Computed values

orthorhombic Hf2Nb3RuN6 (Amm2); PBEsol; density of electronic states g(E) within roughly 0.4 eV on either side of the Fermi level: 0.417 states/eV per atom
hexagonal Sc6NiPt3Cu6 (P-6), at 3 GPa; PBEsol; density of electronic states g(E) within roughly 0.4 eV on either side of the Fermi level: 0.690 states/eV per atom
monoclinic MoWPt4Si6 (Pm), -3% biaxial strain in the (001) plane, other dimensions held; r2SCAN; density of electronic states g(E) within roughly 0.4 eV on either side of the Fermi level: 0.190 states/eV per atom; E(ε) − E(0): 46.23 meV per atom; average in-plane stress (σ_xx + σ_yy)/2 (tensile > 0): -17.91 GPa
Mg2Hg2Zn3CuS8 (Pm), on the lattice of Mg2Hg2Zn3CdS8; PBEsol+D3(BJ); density of electronic states g(E) within roughly 0.4 eV on either side of the Fermi level: 0.317 states/eV per atom